According to DFT-r2SCAN, Y3Au4Zn4 (Immm) has a colour CIELAB (L*) of 83, a colour CIELAB (a*) of 1, a colour CIELAB (b*) of 12 and a colour CIELAB (C*) of 12.
At the DFT-r2SCAN level, AcReH9 (P63/mmc) shows a colour CIELAB (L*) of 55, a colour CIELAB (a*) of -13, a colour CIELAB (b*) of 16 and a colour CIELAB (C*) of 21.